DFT results

PBEsol on r2SCAN geometries predicts that the Mn_Re defect in rhenium (P6_3/mmc) has a Mn site moment, m(Mn) of 1.00 Bohr magnetons.